Calculations on an O atom (bonded to 1 Ga and 2 Zn; 2.59 Å from the defect) at interstitial H (charge -1; as a hydroxyl; nearest metals Ga at 2.3 Å, Zn at 2.5 Å, Zn at 2.8 Å, Zn at 2.9 Å and Zn at 3.0 Å) in amorphous gallium zinc oxide with an atomic Ga:Zn ratio of 1:1 with DFT-r2SCAN (remark: such values missed their lab check; a learned potential made the glass; metals trap two of the electrons, and in HSE06 such forms are almost never as stable as charge +1; includes a lasting rearrangement of the glass) yield a ¹⁷O C_Q of 4.60 MHz and an asymmetry parameter η of the electric field gradient tensor of 0.40.